Crystal; System; Functional; Remark; Result
α-cristobalite SiO2(101) surface with 4.9 single silanol groups/nm²; "reaction Sn-O-H* + TiCl4 → Sn-O-TiCl3* + HCl (next cycle's ligand exchange; following O-H* + SnCl4 → O-SnCl3* + HCl and then O-SnCl3* + H2O → O-SnCl2(OH)* + HCl and then O-SnCl2(OH)* + H2O → O-SnCl(OH)2* + HCl and then O-SnCl(OH)2* + H2O → O-Sn(OH)3* + HCl; the grafted Sn is bonded to one O and one OH of the surface), simulation cell of area 1.63 nm²"; RPBE//r2SCAN+rVV10; "not checked against measurements; the starting surface has a lower form"; "reactant adsorption energy (negative if bound) -0.23 eV; reaction energy from separated reactants to separated products 0.24 eV; net energy change from isolated reactants to isolated products at the most favorable site examined 0.19 eV; energy of the adsorbed products relative to the separated reactants, prior to desorption 0.19 eV; desorption energy of the gas-phase product 0.05 eV"
amorphous indium gallium zinc oxide with an atomic ratio of In:Ga:Zn = 1:1:2; "O atom (bonded to 1 In and 2 Zn; 2.81 Å from the defect) at interstitial H (charge -1; as H on metal; nearest metals Zn at 1.7 Å, Ga at 1.7 Å, Zn at 2.6 Å, Ga at 3.2 Å and In at 3.3 Å)"; r2SCAN meta-GGA; "such values missed their lab check; a learned potential made the glass; usually not the lowest form at this charge; includes a lasting rearrangement of the glass"; "C_Q(¹⁷O) -2.20 MHz; quadrupole asymmetry parameter η 0.32"